## amorphous Zr65Ni19Ir9W7
r2SCAN results
remark: a learned potential made the glass
Young's modulus: 66.793 GPa

## amorphous Ti49B31Ta20
r2SCAN results
remark: a learned potential made the glass; the density missed its lab check
Young's modulus: 141.019 GPa
mean coordination by solid-angle shells: 11.570
mean bond length by solid-angle shells: 2.686 Å